{"compound": "chalcopyrite copper aluminum diselenide", "system": "+0.5% uniaxial deformation along [001]", "lab value": "unstrained CuAlSe2 (I-42d): band gap = 2.72 eV (298 K, direct)", "method": "HSE", "theoretical minimum direct band gap [eV]": 2.300, "mh* (harmonic average over directions) [m_e]": 0.479, "E(ε) − E(0) [meV atom⁻¹]": 0.072, "uniaxial stress (tension positive) [GPa]": 0.222}
{"compound": "indium disilicate", "space_group": "C2/m", "method": "GW (G₀W₀@PBEsol)", "theoretical minimum direct band gap [eV]": 4.998}